{"compound": "(110) SrSn2Te3 surface", "space_group": "Pmc21", "system": "t_film = 12.1 Å", "method": "r2SCAN", "electron affinity [eV]": 3.29}
{"compound": "Ga6Se5S", "space_group": "Cm", "system": "two-dimensional (2D) nanosheet, 1 monolayer", "method": "HISS", "remark": "doubtful", "electron affinity [eV]": 3.40}
{"compound": "(001) Ag2SO3 surface", "space_group": "P21/c", "system": "t_film = 9.4 Å", "method": "PBEsol", "electron affinity [eV]": 3.41}
{"compound": "(010) ZnWO4 surface", "space_group": "P21/c", "system": "t_film = 9.3 Å", "method": "r2SCAN", "electron affinity [eV]": 4.54}
{"compound": "TiSnS3Se", "space_group": "Cm", "system": "two-dimensional (2D) nanosheet, 1 monolayer", "method": "r2SCAN", "remark": "doubtful", "electron affinity [eV]": 6.34}
{"compound": "AgZnGaTe3", "space_group": "Cm", "system": "(010) surface, 4.3 Å film", "method": "mTASK", "electron affinity [eV]": 2.51}
{"compound": "ordered Cd0.5Zn0.5S", "system": "thin film exposing the (110) face, thickness ≈ 10 Å, indexed as {21-30} in the underlying hexagonal cell, Te substituted for the outermost S", "method": "PBEsol", "electron affinity [eV]": 4.18}
{"compound": "NaO4I", "space_group": "C2/c", "system": "(001) surface, 8.8 Å film", "method": "PBEsol", "electron affinity [eV]": 6.11}
{"compound": "(100) Cd4FeOSe4 surface", "space_group": "I-4", "system": "t_film = 18.1 Å", "method": "HSE06", "remark": "doubtful", "electron affinity [eV]": 5.30}
{"compound": "Rb2NiSb2", "system": "thin film exposing the (100) face, thickness t ≈ 7 Å (ordered-cell indices), P substitution at the outermost Sb sites", "method": "r2SCAN", "electron affinity [eV]": 0.82}
{"compound": "(11-20) BaPdO3 surface", "space_group": "P63mc", "system": "t_film = 11.3 Å", "method": "PBEsol", "electron affinity [eV]": 3.75}
{"compound": "TiCl2", "space_group": "R3m", "system": "two-dimensional (2D) nanosheet, 1 monolayer", "method": "r2SCAN+rVV10", "electron affinity [eV]": 3.34}